Calculated properties

When LaCuHg2 (space group Cmcm) is calculated with r2SCAN+SOC, the electronic DOS in a window of about ±0.4 eV centered on the Fermi energy is 0.607 states/eV per atom.
We ran LAK on YLu (space group P-6m2) (1 + 1 superlattice) and found that its electronic DOS in a window of about ±0.4 eV centered on the Fermi energy is 1.524 states/eV per atom.